A neutral Pd vacancy in Y2Pt2Pd4B (I4/mmm) (36-atom cell) was studied in DFT-r2SCAN, where its avg. 1NN radial relaxation around the defect (+ outward, − inward) equals -0.069 Å and its maximum displacement of a host atom from its unrelaxed position equals 0.106 Å.